[LAK ΔSCF on r2SCAN geometries] TaN(001)–amorphous HfO2–TaN(001) junction with O added at an areal density of 4.8 nm⁻², Ta atom (bonded to 5 N at 1.98 to 2.40 Å and 1 O at 2.23 Å; 2.0 Å from the defect's centre; in the electrode's outer plane) at an O vacancy (2.0 Å into the amorphous HfO2 from the electrode's outer plane) in a stack (remark: atoms' shifts narrowly missed their lab check; one small model of the interface; the stack has a lower, rebuilt form; includes a wider rearrangement of the stack; atoms move off their sites; a lower structure may be missing): Ta 4f BE shift vs. the same atom without the defect = 0.07 eV